Simulation summary

At the HSE06-D3(BJ)//r2SCAN+rVV10 level, the ligand transfer F* + Zn(C2H5)2 → C2H5* + ZnF(C2H5), which hands C2H5 to a top Li atom (originally bonded to 5 F) on (100) surface of LiF (cell area 1.18 nm²) (remark: r2SCAN+rVV10 missed its lab check on barriers; no saddle was found) shows an intrinsic barrier from the adsorbed state of 3.13 eV. According to harmonic transition-state theory on optB88-vdW//rev-vdW-DF2, the reaction Sc(Me-amd)Cp2* → Sc(Me-amd)(Cp)* + (Cp)* on Al/Sc-terminated Al3Sc(111) precovered with 2.5 CH3CH(CH2)CH3 per nm² (2.03 nm² cell, Me-amd: N,N'-dimethylacetamidinate) (remark: the same calculation in rev-vdW-DF2 missed its lab check on clean surfaces' barriers; the barrier may be far too high, as the path may not begin at the reactant's lowest pose; the barrier may be far too high, as the top wasn't joined to the reactant; no saddle, as the path falls straight to the products; may be too fast, as any rise to the separated fragments isn't counted) has a log10 of the forward rate coefficient in s⁻¹ at 200 °C of -1.3, a log10 of the forward rate coefficient in s⁻¹ at 300 °C of 1.1 and a log10 of the forward rate coefficient in s⁻¹ at 400 °C of 2.8. According to r2SCAN on r2SCAN+rVV10 geometries, a P atom (in C4H10O3P; bonded to 3 O and C) of reacted BuPO3H2 (split into C4H10O3P (on Ti) and H (on Ti)) on bare (100) face of TiN (θ = 0.56 nm⁻²) (remark: other products may be lower) has a Bader effective charge of phosphorus in the ground state of 3.50 e. According to r2SCAN, aluminum and niobium co-doped tetragonal-phase HfO₂ (P42/nmc), at 6.25% and 6.25% of cation sites, respectively (in-plane lattice fixed to the polar phase's (001) plane at -2% biaxial strain, most stable orientation of this phase, one Hf₂₈Al₂Nb₂O₆₄ special quasirandom structure) (remark: the same calculation in r2SCAN+rVV10 missed its lab check; the tetragonal cell is distorted, and is tetragonal only on average) has an energy above the polar Pca2_1 film of 23.7 meV per formula unit.